{"compound": "amorphous SiO2 with 4.1 OH per nm²", "system": "reaction C11H19O2* + H2O → Hthd + OH* at a full inhibitor layer of 2,2,6,6-tetramethyl-3,5-heptanedione (enol) (bound by Hthd + OH* → C11H19O2* + H2O; 1.4 per nm²), 1.45 nm² cell, gas at 10 Pa", "method": "transition-state theory on r2SCAN+rVV10", "remark": "this method missed its lab check on layers' densities and losses; one patch of a glass that a learned potential made; the reference surface relaxed to a lower form; the slab has a lower form", "activation energy of the reaction from the adsorbed state, from the local Arrhenius slope at 250 °C [eV]": 1.13, "log10 of the first-order pre-exponential factor for reaction of the adsorbed species in s⁻¹ at 250 °C": 11.2, "log10 of the forward rate constant from the adsorbed state (s⁻¹) at 250 °C": 0.3, "log10(k_−1/s⁻¹) for the reverse step at 250 °C": 1.7, "−kB d ln k_des/d(1/T) of the gaseous product at 250 °C [eV]": 0.59, "base-10 logarithm of the Arrhenius A factor for release of the gaseous product from the surface, in s⁻¹, at 250 °C": 18.2}